Fr3CsBr4Cl4 (Amm2) / r²SCAN / mean electron effective mass: 1.34 m_e